First-principles data

orthorhombic Ti4MoGeSi2 (No. 44), +2.4% biaxial strain in the (001) plane by r²SCAN => density of states within about 0.2 eV of the Fermi energy 0.579 states/eV per atom, ΔE vs. the undeformed cell 9.069 meV atom⁻¹, mean in-plane stress (negative in compression) 3.859 GPa
orthorhombic Mo2Co5Ir (No. 38) by HSE03 => density of states within about 0.2 eV of the Fermi energy 0.524 states/eV per atom, spin polarisation near the Fermi level 13.09 %, highest spin moment of any atom 1.735 Bohr magnetons